DFT results

Calculations on neutral Va_Si (site 7 of 7) in GeSi7 in Pmn2_1 (32-atom supercell, Si-rich conditions) with SevenNet-0 (machine-learned potential) yield an energy of formation of 1.42 eV.

Calculations on neutral Va_P in Zr2Cu2Si2AsP in P4mm (32-atom supercell, elemental reference states) with PET-OMAD-S (machine-learned potential) yield an energy of formation of 2.46 eV.